Within HSE06 on r2SCAN+rVV10 geometries, the 8-formula-unit perovskite CaTiO3 cell containing 1 Ti in place of Ca and 1 vacant Ca site (most stable arrangement identified, cell fully relaxed at 0 GPa) (remark: not checked against measurements) is found to have an energy relative to 0.75 perovskite CaTiO3 + 0.375 rutile TiO2 of 179.5 meV per formula unit.